PET-OMat-S (machine-learned potential) run on Na₃InCo₂O₆ [C2/m] finished: bulk elastic modulus = 106 GPa